Simulation summary

According to LDA, 4-layer GaS with AbbA CaaC AccA CbbC stacking (stacking order: bottom → top, anions: uppercase) (remark: not checked against measurements) has a Δz between the facing atomic planes of layers 1 and 2 (bottom layer = 1) of 3.015 Å, a Δz between the facing atomic planes of layers 2 and 3 (bottom layer = 1) of 3.058 Å and a Δz between the facing atomic planes of layers 3 and 4 (bottom layer = 1) of 3.015 Å.
According to r2SCAN+rVV10, WS2, 6 layers, stacking AbA BcB AbA BcB CaC BcB (stacking order: bottom → top, anions: uppercase) has a Δz between the facing atomic planes of layers 1 and 2 (bottom layer = 1) of 3.131 Å, a Δz between the facing atomic planes of layers 2 and 3 (bottom layer = 1) of 3.119 Å, a Δz between the facing atomic planes of layers 3 and 4 (bottom layer = 1) of 3.118 Å, a Δz between the facing atomic planes of layers 4 and 5 (bottom layer = 1) of 3.119 Å and a Δz between the facing atomic planes of layers 5 and 6 (bottom layer = 1) of 3.130 Å.